$\mathrm{O_{i}}$ in polar orthorhombic ZrO$_2$ was studied in DFT (r2SCAN), where its E$_b$ of one added O atom equals -1.40 eV, its relaxation volume Ω$_{rel}$ of an interstitial oxygen atom equals 6.1 Å^3 and its net cell magnetic moment change ΔM for one added O atom equals 0.00 Bohr magnetons. Within DFT (r2SCAN), Gd$_8$Lu$_7$VO$_{24}$ (space group P-1, no. 2) (remark: the magnetic order is undecided) is found to have a net magnetic moment μ of 0.65 μB/atom.